First-principles data

Calculations on monoclinic InAlK2O4 [P2/m] (with the lattice vectors of K2ScInO4) with r2SCAN yield a minimum optical phonon frequency ω_min at the Γ point (imaginary modes negative) of -88.68 cm^-1, a one-third of the trace of the high-frequency dielectric tensor of 3.418 and a polarization-averaged long-wavelength refractive index of 1.849.